Computed values

## bare RuAl(110), surface Ru atom (bonded to H, 6 Al and 4 Ru, and to Si of the adsorbate; 0.1 Å above the adsorbate-free surface's top heavy atom) beside reacted SiHCl3 (split into Cl2Si (on Ru), H (on Ru) and Cl (on Al and Ru)), coverage 1.00 per nm²
r2SCAN ΔSCF on r2SCAN+rVV10 geometries results
remark: its lab check passed, but had no case like this; other products may be lower
Ru 3d5/2 chemical shift referenced to the substrate's own Ru 3d5/2 line: 0.29 eV
initial-state contribution to the Ru 3d5/2 core-level shift relative to the substrate peak: 0.20 eV
core-hole screening contribution to the Ru 3d5/2 BE shift relative to the substrate signal: 0.09 eV